We ran r²SCAN-D4/SMD//B3LYP-D4 on the aqueous SiH(GeH3)(OH)-GeH3 + HF + H3O⁺ reaction (Si–Ge cleavage, SiGe cluster model) (3 further explicit waters, etchant at 1 mol/L, its parts already together, an alternative to the lowest path found, associative path) (remark: this method missed its lab check; ωB97M-V's barriers for Ge and SiGe are far above those from measured etch rates) and found that its Gibbs energy of activation at 25 °C taken as the largest increase from the reactants or any preceding minimum is 94.5 kJ mol⁻¹.
When an N atom (in C6H18N3O3Ti; bonded to 2 C and Ti; one of 3 alike) of the adsorbed product of the step O-Ti(NMe2)3* + O3 → O-Ti(NMe2)2(NMeCH2-OOOH)* (earlier: Ti(NMe2)4 binds at O-H and loses NMe2 as HNMe2) on TiO2(001) (anatase, hydroxylated, terminal OH at 4.7 nm⁻²) (coverage 0.78 per nm²) is calculated with r²SCAN on r²SCAN+rVV10 geometries (remark: the real surface's full reconstruction is left out; the product may have lower forms), the Bader effective charge of nitrogen in the ground state is -1.30 e, the Bader charge on N in the core-hole state, including the charge of the hole is -1.21 e, the screening electrons gained by the adsorbate with the core hole (Bader count, which overstates charge transfer) is 0.15 and the peak-to-peak variation of the initial-state nitrogen 1s shift among like atoms is 0.20 eV.
We ran ωB97M-V//ωB97X-D3(BJ) on the gas-phase protolysis Ru(CH2CHCH2)2(cod) + CH3OH → Ru(CH2CHCH2)(CH3O)(cod) + CH3CHCH2 (cod: 1,5-cyclooctadiene) and found that its Eckart κ(T) for the highest transition state at T = 100 °C is 2.4, its Eckart κ(T) for the highest transition state at T = 200 °C is 1.7, its Eckart κ(T) for the highest transition state at T = 300 °C is 1.4 and its Eckart κ(T) for the highest transition state at T = 400 °C is 1.3.
When Al on Si's site next to Si on C's site in 4H-SiC (P63mc) (4H polytype, charge 0, spin 1/2, on the quasi-cubic site of C and the quasi-cubic site of Si, about C3v symmetry, nucleus: C with 4 Si at 1.92 to 1.93 Å, 4.9 Å from the atom with the most spin) is calculated with HSE, the A_iso(¹³C) is 11.8 MHz, the dipolar part of the ¹³C hyperfine interaction, (A∥ − A_iso)/2 is 0.22 MHz, the spin-up minus spin-down electron count in the atom's Voronoi cell is 0.002 electrons and the integrated s spin density inside the atomic PAW sphere is 0.002 electrons.
We ran HSE06 ΔSCF on r²SCAN+rVV10 geometries on a Cl atom (bonded to Al; accepting an H bond from O) of intact adsorbed AlMeCl2 on a-HfO2 with OH coverage of 6.7 nm⁻² (coverage 0.84 per nm²) (remark: its lab check passed, but had no case like this; one small patch, and a learned potential made the glass; partly dissociated, with a bond stretched by over 18%) and found that its Cl 2p3/2 binding energy (referenced to the vacuum level of the adsorbate-free surface, calibrated to one measured line) is 203.00 eV.
When the gas-phase reaction MoO2(acac)2 + cyclo[NHSiH2NHSiH2] → MoO(cyclo[NSiH2NHSiH2])(acac)2(OH) (second reactant: a molecular model of a silazane ring of two Si; surface modeled: silicon nitride; acac: acetylacetonate) is calculated with transition-state theory with Eckart tunneling on r²SCAN-D4//ωB97X-D3(BJ) (remark: not checked against measurements; a structure keeps a stray imaginary mode), the base-10 logarithm of the limiting high-pressure rate constant k∞ in cm³ molecule⁻¹ s⁻¹ at 100 °C is -30.5, the base-10 logarithm of the limiting high-pressure rate constant k∞ in cm³ molecule⁻¹ s⁻¹ at 200 °C is -27.7, the base-10 logarithm of the limiting high-pressure rate constant k∞ in cm³ molecule⁻¹ s⁻¹ at 300 °C is -25.7 and the base-10 logarithm of the limiting high-pressure rate constant k∞ in cm³ molecule⁻¹ s⁻¹ at 400 °C is -24.3.
We ran r²SCAN+rVV10 + harmonic transition-state theory on rescaled rev-vdW-DF2 geometries and vibrations on inward diffusion of O at the Si-terminated PtSi(011) surface (axes b < a < c, 1.3 O atoms/nm², from its most stable site up to 2.37 Å deep to that 2.37 to 4.73 Å deep) (remark: not checked against measurements; metastable, as a structure with a displaced host atom lies lower) and found that its log10 of the rate coefficient in 1/s at 200 °C is -2.0, its log10 of the rate coefficient in 1/s at 300 °C is 0.6 and its log10 of the rate coefficient in 1/s at 400 °C is 2.5.
We ran r²SCAN on ReCoB (Pnma) (remark: not checked against measurements; the lattice has imaginary phonons at 295 K in one or more functionals) and found that its Re s contribution to the projected density of states at the Fermi level is 1 %, its Re d-orbital share of the PDOS at EF is 48 %, its Co-p fraction of the projected DOS at the Fermi energy is 1 %, its Co d-orbital share of the PDOS at EF is 45 %, its B s contribution to the projected density of states at the Fermi level is 1 % and its B-p fraction of the projected DOS at the Fermi energy is 5 %.
When hydrogen-occupied oxygen vacancy (one H) in amorphous SnO2 (mean over sites) is calculated with DD-PBE0 (remark: a learned potential made the glass; not checked against measurements; in r2SCAN it would probably ionise first at some sites), the easiest single-hop barrier for conversion of metal-bound hydrogen to hydroxyl, charge state +1 is 0.86 eV and the lowest barrier for a single H hop between metal atoms, charge state +1 is 1.59 eV.
When the band of the Si-N stretch of NH bonded to Hf and two Si (one mode per cell) at the reacting site after the step N-H* + Hf(NMe2)4 → N-Hf(NMe2)3* + HNMe2 on amorphous Si3N4 surface terminated with 4.3 NH2 and 4.3 NH groups per nm² (1.2 nm² cell) is calculated with r²SCAN+rVV10 (remark: such values missed their lab check in r2SCAN+rVV10; one small patch, and a learned potential made the glass; the product may have lower forms), the harmonic vibrational frequency is 788 cm^-1 and the harmonic vibrational frequency upon H-to-D isotopic substitution is 769 cm^-1.
We ran optB88-vdW//rev-vdW-DF2 on Mo(HBr)NBr2* → MoNBr2* + HBr* on the Mo/N-terminated β-Mo2N(001) surface (remark: the same calculation in rev-vdW-DF2 missed its lab check; a bond is so stretched that an adsorbate may be little more than its pieces; the saddle has no imaginary mode on a rigid slab) and found that its transition-state energy relative to the adsorbed reactant is 0.00 eV.
When diffusion of the interstitial H along the Σ3 (112)[1-10] symmetric tilt grain boundary in fluorite CoSi2 is calculated with GGA-PBEsol (remark: not checked against measurements), the diffusion barrier along [1-10] is 0.40 eV, the diffusion barrier along [11-1] is 0.82 eV, the minimum migration barrier over directions, relative to the bulk value is 0.10 eV and the migration barrier in the easiest direction minus the bulk's, plus the segregation energy is -0.34 eV.
When an ordered monolayer of the alcohol C8H18O (R-OH → RO* + ½ H2, R = octyl) on unmodified iridium (111) is calculated with r²SCAN+rVV10 on rev-vdW-DF2 geometries (remark: this kind of calculation missed its lab check), the packing density with the lowest energy per molecule among 3.93, 4.49 and 5.24 is 3.93 molecules/nm².
When La on Mg's site in MgZnO2 (Pmc21) (an ordered alloy) is calculated with DD-RSH-CAM (remark: a further charge may be stable; this method missed its lab check), the q_max (stable charge states) is 1 e and the lowest value of q among the stable charge states is 0.00 e.
When the reaction Ni(Me-amd)2* → Ni(CH3NC(CH3)NCH2)(Me-amd)* + H* on Ni/Si-terminated NiSi(010) (axes b < a < c) (Me-amd: N,N'-dimethylacetamidinate) is calculated with harmonic transition-state theory on r²SCAN+rVV10//rev-vdW-DF2 (remark: the same calculation in rev-vdW-DF2 missed its lab check on barriers; the surface itself rearranges; the barrier may be too low, as DFT didn't follow the whole path), the log10 of the rate constant of the forward reaction in s⁻¹ at 200 °C is 2.2, the log10 of the rate constant of the forward reaction in s⁻¹ at 300 °C is 4.1, the log10 of the rate constant of the forward reaction in s⁻¹ at 400 °C is 5.5, the log10 kb (s⁻¹ per site, unit coverages) at 300 °C is -0.6 and the log10 of the fraction of gas-phase collisions with the surface that lead to reaction at 300 °C is 0.0.
When gaseous Sn(acac)2 (name: bis(acetylacetonato)tin) is calculated with binary-encounter-Bethe (BEB) theory on G0W0 levels//ωB97X-D3(BJ) (remark: not checked against measurements), the electron-impact ionization rate constant (Maxwellian EEDF, Te = 2 eV) is 1.1e-15 m³/s, the electron-impact ionization rate constant (Maxwellian EEDF, Te = 3 eV) is 8.1e-15 m³/s, the electron-impact ionization rate constant (Maxwellian EEDF, Te = 5 eV) is 4.9e-14 m³/s and the electron-impact ionization rate constant (Maxwellian EEDF, Te = 10 eV) is 2.5e-13 m³/s.
When the gas-phase dissociative electron attachment e⁻ + GaF3(OMe2) → GaF2(OMe2)⁻ (as loosely held pieces) + F is calculated with CCSD(T)//ωB97X-D3(BJ) (remark: not checked against measurements), the thermochemical threshold at 0 K is 3.36 eV.
We ran ωB97X-D3(BJ) on the transition state for the gas-phase ligand-exchange reaction TaH(CH3O)4 + SiH4 → TaH2(CH3O)3 + SiH3OCH3 (singlet path) and found that its length of the developing silicon–oxygen bond is 2.11 Å and its Mayer bond order of the forming Si-O bond is 0.35.
When wurtzite ZnO with gallium substituted on 12.5% of cation sites and a compensating cation-vacancy concentration of 6.25% of cation sites (stress-free, one quasi-random Zn39Ga6O48 cell) is calculated with LDA, the a is 3.192 Å and the lattice constant c is 5.119 Å.
When a surface Ge atom (bonded to 3 Ge, and to Zr of the adsorbate; 0.2 Å below the adsorbate-free surface's top heavy atom; one of 2 alike) beside intact adsorbed Zr(NMe2)4 on bare Ge(100), with buckled dimers (p(2×2)) (coverage 0.78 per nm²) is calculated with HSE06 ΔSCF on r²SCAN+rVV10 geometries (remark: its lab check passed, but had no case like this; a 3p hole stands in for the 3d one), the Ge 3d5/2 binding energy (referenced to the vacuum level of the adsorbate-free surface, calibrated to one measured line) is 33.32 eV and the Ge 3d5/2 chemical shift referenced to the substrate's own Ge 3d5/2 line is -0.50 eV.
When an adatom of Ni on free-standing puckered monolayer SnSe is calculated with HSE (remark: the same atoms are lower as another defect; an unsure charge correction; such values missed their lab check), the transition level ε(2+/+) measured from the VBM is -0.09 eV, the transition level ε(2+/+) measured down from the CBM is 1.69 eV and the ε(+2/+1) − E_vac is -4.87 eV.
We ran r²SCAN on a single arsenic vacancy near the interface of fully strained In0.5Al0.5As on (001)-oriented In0.5Ga0.5As (2.2 Å into the In0.5Al0.5As from interface 1, at a site bonded to 2 Al + 2 In, Fermi level at the VBM of In0.5Ga0.5As, against grey As) (remark: one site in one model; the defect moves or rebonds away from this site; not converged with the cell's size; not checked against measurements) and found that its defect formation energy in charge state -3 is 5.71 eV.
We ran HSE06 on r²SCAN geometries on InAlP2 (P-4m2) with Si on 6.25% of the In sites (6.8×10²⁰ cm⁻³) (ordered alloy, periodic array of neutral dopants, at the undoped r2SCAN lattice, no spin-orbit coupling) (remark: not checked against measurements) and found that its conduction valley energy at k = 0.21·Z (from Γ) relative to the CBM in the undoped host is 0.135 eV, its change on doping in the energy of the conduction valley at 0.21 of the way from Γ to Z relative to the band edge is -0.042 eV, its conduction valley energy at R relative to the CB edge, undoped host is 0.323 eV and its Δ(ER − E_CBM) of the conduction valley at R on doping is -0.109 eV.
When an N atom (in C4H12N2Ti; bonded to 2 C and Ti) of the adsorbed product of the step Ti(NMe2)3* → Ti(NMe2)2* + NMe2* (earlier: Ti(NMe2)4 dissociates at its bond to NMe2) on W(110) (clean surface) (coverage 0.88 per nm²) is calculated with RPBE ΔSCF on r²SCAN+rVV10 geometries (remark: its lab check passed, but had no case like this; the product may have lower forms; the hole is probably overscreened in this small cell), the N 1s binding energy (referenced to the Fermi level, calibrated to one measured line) is 397.76 eV.
When interstitial H in amorphous In2O3 (in cells of 150 atoms) (mean over samples, Fermi level at the conduction band minimum, against ½H2) is calculated with r²SCAN (remark: a learned potential made the glass; not checked against measurements), the formation energy of the energetically most favourable site, charge +1 is -1.79 eV and the ΔEf(q = -1) at the lowest-energy site, with q = -1 limited to the hydride is 1.42 eV.
We ran ωB97X-D3(BJ) on the reactant complex of the gas-phase oxidative addition RuH2(PF3)3 + SiH2Cl2 → RuH3(SiHCl2)(PF3)3 (singlet) and found that its length of the Si–H bond that is cleaved in the reaction is 1.47 Å, its Si–H Mayer BO (bond cleaved in the reaction) is 0.95, its r_Ru–Si (bond formed during the reaction) is 3.35 Å, its Mayer bond order of the new Ru–Si bond made by the reaction is 0.07, its r_Ru–H (bond formed during the reaction) is 3.50 Å and its Mayer bond order of the new Ru–H bond made by the reaction is 0.00.
When the Be–N complex (Be_In–N_P) in InP (charge +2, Cs symmetry, local vibrational mode: the 2nd highest of 9 found about its light atoms) is calculated with r²SCAN, the fraction of the mode's kinetic energy localized on the defect's Be atom is 0.43, the fraction of the mode's kinetic energy localized on the defect's N atom is 0.29, the squared amplitude of the normalized mass-weighted eigenvector on a P atom 1.62 Å from the defect N is 0.28 and the vibration angle of the defect's Be atom from a ⟨100⟩ direction is 21 degrees.
When a Cl adatom on bare GaAs(110) is calculated with transition-state theory on r²SCAN+rVV10 (remark: this method missed its lab check on barriers), the jump rate per path along the easiest diffusion direction at 25 °C is 60 s⁻¹, the jump rate per path along the easiest diffusion direction at 100 °C is 8400 s⁻¹, the jump rate per path along the easiest diffusion direction at 250 °C is 2.4e+06 s⁻¹ and the jump rate per path along the easiest diffusion direction at 400 °C is 5.4e+07 s⁻¹.
When a surface O atom (bonded to H and 3 La; donating an H bond to S; 0.7 Å below the adsorbate-free surface's top heavy atom) beside reacted H2S (split into SH (on La) and H (on O)) on hydroxylated hexagonal La2O3(0001), with 10.0 OH per nm² (coverage 0.83 per nm²) is calculated with r²SCAN on r²SCAN+rVV10 geometries (remark: one of several forms of this termination; the surface is metastable, as it has a lower form; other products may be lower; a little less sure, as it converged slowly), the Bader charge on O in the core-hole state, including the charge of the hole is -0.95 e.
When an O atom (bonded to 4 Zn; 3.16 Å from the defect) at an O vacancy (charge 0; the missing O was bonded to 5 Zn; nearest metals Zn at 1.9 Å, Zn at 2.0 Å, Zn at 2.1 Å, Zn at 2.4 Å and Zn at 2.6 Å) in amorphous Ga-Zn-O with Ga:Zn = 1:5 is calculated with LAK on r²SCAN geometries (remark: such values missed their lab check; a learned potential made the glass), the ¹⁷O quadrupole coupling constant (C_Q) is -2.79 MHz.
We ran r²SCAN on HSE06 geometries on a Nb-for-Zr substitution (Nb_Zr) in baddeleyite (ZrO2) (charge 0, spin 1/2, about C1 symmetry, nucleus: Zr with 7 O at 2.04 to 2.28 Å, 3.32 Å from the atom with the most spin) (remark: not checked against measurements) and found that its CQ(⁹¹Zr) is -22.6 MHz.
When a Na-for-In substitution (Na_In) in ZnInGaO4 (R3m) (ordered model, neutral) is calculated with r²SCAN, the 6th shortest Na–O interatomic distance is 2.42 Å and the Na–O stretching force constant for the 6th nearest O atom is 0.4 eV/Å².